With r²SCAN, we obtain for the indium tantalum sulfide InTa2S4 (#44) a bulk modulus B0 of 54 GPa.

With r²SCAN, we obtain for the nickel rhodium platinum germanide Ni2RhPtGe2 (#99) a bulk modulus B0 of 208 GPa.

With r2SCAN+rVV10, we obtain for NaCl·2H2O (P21/c) a bulk modulus B0 of 23 GPa.

With r²SCAN, we obtain for Zr2Rh2Al intermetallic (#71) a bulk modulus B0 of 162 GPa.

With r²SCAN, we obtain for Sr3P6O6N8 (P-3) a bulk modulus B0 of 96 GPa.

Calculations on MgHfRuRh intermetallic (#216) with r²SCAN yield a bulk modulus B0 of 171 GPa.

With r²SCAN, we obtain for Y4C2As (#63) a bulk modulus B0 of 98 GPa.

With r²SCAN, we obtain for Hf2NbCo2 intermetallic (#71) a bulk modulus B0 of 171 GPa.